DFT results

compound  space group  case  method  remark  result
Ba2LaZrO6  C2/m  -1.6% uniaxial strain along [010]  DFT-r2SCAN  -  density of states within about 0.2 eV of the Fermi level 1.027 states/eV per atom; energy relative to the unstrained cell 1.660 meV/atom; uniaxial stress, positive in tension -2.087 GPa
tetragonal Ti₅Ir₄Al  P4/mmm  -  DFT (LDA)  -  density of states within about 0.2 eV of the Fermi level 1.065 states/eV per atom
cubic cadmium selenide  Fm-3m  (001) in-plane biaxial strain of -2%  DFT-PBEsol  -  density of states within about 0.2 eV of the Fermi level 0.252 states/eV per atom; mean Fermi velocity 4.411 10⁵ m/s; Drude plasma energy (mean over directions) 2.372 eV; Drude plasma energy (in the basal plane) 2.568 eV; Drude plasma energy (along c) 1.923 eV; resistivity times mean free path, ρλ (mean over directions) 44.94 10⁻¹⁶ Ω m²
orthorhombic Mg₂CuAl  Amm2  -  vdW-DF3-opt2  -  density of states within about 0.2 eV of the Fermi level 0.329 states/eV per atom; mean Fermi velocity 8.878 10⁵ m/s
tetragonal CaCu₂Zn₂  I4/mmm  -  HSE12s  -  density of states within about 0.2 eV of the Fermi level 0.331 states/eV per atom
TiAlCu2  P4/nmm  on the lattice of TiNiCu2  DFT-HSE06  -  density of states within about 0.2 eV of the Fermi level 0.348 states/eV per atom
MoSi2-type Au₂Al  I4/mmm  (001) in-plane biaxial strain of +1%  DFT-PBEsol  -  density of states within about 0.2 eV of the Fermi level 0.249 states/eV per atom; mean Fermi velocity 11.34 10⁵ m/s; energy relative to the unstrained cell 1.458 meV/atom; mean in-plane stress, positive in tension 1.443 GPa
Cs2CuInCl6  Fm-3m  -  MS2  -  density of states within about 0.2 eV of the Fermi level 0.207 states/eV per atom
tetragonal CaLa₂Ga  P4mm  -  DFT-HSE06  -  density of states within about 0.2 eV of the Fermi level 0.646 states/eV per atom; mean Fermi velocity 2.789 10⁵ m/s
tetragonal Rh₂NiGe  P4/mmm  -  MS-B86bl  -  density of states within about 0.2 eV of the Fermi level 0.919 states/eV per atom; mean Fermi velocity 2.953 10⁵ m/s
Ca2Au2PSb  P3m1  at 3 GPa  DFT-r2SCAN  -  density of states within about 0.2 eV of the Fermi level 0.080 states/eV per atom
trigonal ordered Hf₀.₅Zr₁.₅PtN  P3m1  -  DFT-PBEsol  -  density of states within about 0.2 eV of the Fermi level 0.787 states/eV per atom; shear modulus (Hill average) 58.86 GPa; Young's modulus (Hill average) 160.7 GPa; elastic constant C11 237.8 GPa; elastic constant C12 153.8 GPa; elastic constant C13 177.3 GPa
rhombohedral nickel(II) telluride  R-3m  [1-100] axis strained by +2%, remaining dimensions unchanged  HSE06+D3(BJ)  -  density of states within about 0.2 eV of the Fermi level 0.479 states/eV per atom; mean Fermi velocity 7.176 10⁵ m/s; energy relative to the unstrained cell 1.773 meV/atom; uniaxial stress, positive in tension 1.601 GPa
hexagonal cobalt monoboride  P6₃/mmc  -  revTPSS  -  density of states within about 0.2 eV of the Fermi level 0.203 states/eV per atom; mean Fermi velocity 4.993 10⁵ m/s
tetragonal Ag₅Y  P4/mmm  with the lattice vectors of Mg₅Y  r2SCAN+SOC  -  density of states within about 0.2 eV of the Fermi level 0.459 states/eV per atom
cubic TiRh₃  Pm-3m  +1.5% [001] uniaxial strain  rSCAN  -  density of states within about 0.2 eV of the Fermi level 0.879 states/eV per atom; mean Fermi velocity 4.217 10⁵ m/s; energy relative to the unstrained cell 2.448 meV/atom; uniaxial stress, positive in tension 3.918 GPa
YNiHgGe2  I-4m2  +2.25% biaxial strain in the (001) plane, other dimensions held  DFT-HSE06  -  density of states within about 0.2 eV of the Fermi level 0.198 states/eV per atom; energy relative to the unstrained cell 12.24 meV/atom; mean in-plane stress, positive in tension 4.359 GPa
Cr3Si-type V₃Pt  -  (001) in-plane biaxial strain of +2.4%, no out-of-plane cell relaxation  DFT-r2SCAN  -  density of states within about 0.2 eV of the Fermi level 1.418 states/eV per atom; energy relative to the unstrained cell 26.24 meV/atom; mean in-plane stress, positive in tension 12.04 GPa
orthorhombic NbVPt₈  Cmmm  -  DFT-r2SCAN  -  density of states within about 0.2 eV of the Fermi level 0.940 states/eV per atom
vanadium aluminum carbide MAX phase  -  (10-10) in-plane biaxial strain of -0.5%  HISS  -  density of states within about 0.2 eV of the Fermi level 0.397 states/eV per atom; energy relative to the unstrained cell 0.422 meV/atom; mean in-plane stress, positive in tension -1.728 GPa
AlB2-type zirconium diboride  -  +4.5% [0001]/[1-100] shear strain  DFT-PBEsol  -  density of states within about 0.2 eV of the Fermi level 0.107 states/eV per atom; Drude plasma energy (mean over directions) 4.445 eV; resistivity times mean free path, ρλ (mean over directions) 22.78 10⁻¹⁶ Ω m²; energy relative to the unstrained cell 16.85 meV/atom; shear stress 11.95 GPa
TiNbRh2Pt2Zn2  C222  -  DFT-r2SCAN  -  density of states within about 0.2 eV of the Fermi level 0.347 states/eV per atom
famatinite Cu3SbS4  I-42m  +2.4% biaxial strain in the (100) plane  WC  -  density of states within about 0.2 eV of the Fermi level 0.225 states/eV per atom
Zr4SeS  P-6m2  -  SOGGA  doubtful: the average over energy may be far from the value at the Fermi level itself, and can even change the other way  density of states within about 0.2 eV of the Fermi level 0.528 states/eV per atom